gaseous MoCl5(thf), name: pentachloro(tetrahydrofuran)molybdenum / ωB97X-D3(BJ) / smallest molybdenum–chlorine internuclear separation (central atom to ligand) 2.224 Å / longest center-to-ligand Mo–Cl distance 2.304 Å / r(Mo-O) 2.189 Å / smallest Cl–Mo–Cl bond angle 89 ° / θ_max(Cl–Mo–Cl) 177 ° / minimum Cl-Mo-O angle 82 °